DFT results

| Crystal | Symmetry | Functional | Formation energy [eV/atom] |
|---|---|---|---|
| Ca2AsCl | R-3m, no. 166 | r2SCAN meta-GGA | -1.9 |
| NaMnO2 | Cmcm | r²SCAN+U+rVV10 | -2.0 |